Calculated properties

* B at a subsurface interstitial site of Si-terminated PtSi(011), axes b < a < c, 1.3 B atoms/nm², most stable site up to 2.37 Å deep: r2SCAN+rVV10 on rescaled rev-vdW-DF2 geometries (remark: the same calculation in rev-vdW-DF2 missed its lab check on pure metals; a host atom moved far off its site) B absorption energy E_abs referenced to gas-phase BH₃ − 3/2 H₂ (negative values are exothermic) 1.07 eV
* sub-surface interstitial nitrogen below tetragonal MoSi₂(110) with Mo/Si termination, 1.9 nitrogen atoms per nm², in the most stable of the sites lying up to 2.15 Å under the surface: r2SCAN+rVV10 on rescaled rev-vdW-DF2 geometries (remark: the same calculation in rev-vdW-DF2 missed its lab check on pure metals; a host atom moved far off its site) N absorption energy E_abs referenced to gas-phase NH₃ − 3/2 H₂ (negative values are exothermic) 1.97 eV, relative energy vs. surface N 2.43 eV
* Cl at a subsurface interstitial site of Si-terminated NbSi₂(10-12), 1.0 chlorine atoms per nm², in the most stable of the sites lying up to 2.15 Å under the surface: BEEF-vdW on rescaled rev-vdW-DF2 geometries (remark: the same calculation in rev-vdW-DF2 missed its lab check on pure metals; a host atom moved far off its site; metastable, as a structure with a displaced host atom lies over 1 eV lower) Cl absorption energy relative to gas-phase HCl − ½ H₂ (negative = exothermic) 5.64 eV